DFT results

Calculations on Ge₂O₆Ti (No. 58) with r²SCAN yield a formation energy of -2.31 eV atom⁻¹.

With r2SCAN+rVV10, we obtain for La₄O₄Se₃ (No. 38) an elastic shear modulus of 30 GPa and an E-modulus of 81 GPa.

Calculations on a (112̄0)-oriented surface of neodymium mononitride (NdN) (No. 160) with r2SCAN+rVV10 yield a surface formation energy of 1.52 J/m2.

With PBEsol, we obtain for AsNi₂Sr (112̄6) (No. 166) (treated as non-magnetic) an electron work function of 3.39 eV.